First-principles data

With r2SCAN, we obtain for Nb2PdBe3 (P63/mmc) (remark: the magnetic order is undecided) a magnetic moment of 0.00 μB per atom.
With r2SCAN, we obtain for Mg8FeIn7F40 (C2, monoclinic) a bulk modulus of 90 GPa.
Calculations on the (130) surface of Ti4O5 (I4/m) with r2SCAN yield an E_surf of 1.13 J/m2.
With r2SCAN, we obtain for GaMoN2 (P63mc, hexagonal) an enthalpy of formation of -0.22 eV/atom.
Calculations on Y4Ni3Ge (Pmm2, orthorhombic) with r2SCAN yield a G of 25 GPa and a Young's modulus (Y) of 68 GPa.
Calculations on BaSnS3 (Pnma, orthorhombic) with HSE06 yield a theoretical energy band gap of 1.68 eV.
With r2SCAN+rVV10, we obtain for Y5Te7 (C2/m, monoclinic) a G of 27 GPa and a Young's modulus (Y) of 69 GPa.
With HSE06, we obtain for SbO(AsO4) (P212121, orthorhombic) a theoretical Eg (direct) of 3.96 eV and a theoretical Eg^SOC of 3.94 eV.
Calculations on Ge2Te2S (Cmc21) with r2SCAN+rVV10 yield a mass density of 5.61 g/cc, an energy relative to the most stable decomposition products of 102 meV per atom, a cohesive energy per atom of 3.30 eV/atom and a Fermi-level density of states of 0.38 per eV per atom.
Calculations on ZnInAsTe (Cc, monoclinic) with HSE06+D3 yield a theoretical energy band gap of 1.37 eV.
With r2SCAN, we obtain for CuSeCN (R3m, rhombohedral) a mass density of 3.58 g/cc, an energy relative to the most stable decomposition products of 363 meV per atom and a cohesive energy per atom of 4.45 eV/atom.
With r2SCAN, we obtain for the (10-14) surface of Li2CaAu3 (P63/mmc) a work function of 3.00 eV.